First-principles data

Calculations on the (010) surface plane of orthorhombic ScCoSi [Pnma, no. 62] (film 7.9 angstroms in thickness) with DFT-LDA yield a surface energy γ of 2.42 J/m².